Computed values

Ti2Rh3Ga [P-3m1]
functional: DFT-r2SCAN
dip position in the reflection spectrum: 650 nm
reflectance R(λ_dip): 45 %